We ran HSE06 on a Cd_Hf center in monoclinic hafnium dioxide (#14) (charge -1, spin 1/2, about C1 symmetry, nucleus: Hf with 7 O at 2.08 to 2.16 Å, 2.08 Å from the atom with the most spin) (remark: this charge is never the stable one; the isotropic part lacks core polarization) and found that its principal ¹⁷⁷Hf hyperfine value (smallest in size) is -20.9 MHz, its principal ¹⁷⁷Hf hyperfine value (middle in size) is -22.5 MHz and its principal ¹⁷⁷Hf hyperfine value (largest in size) is -22.7 MHz.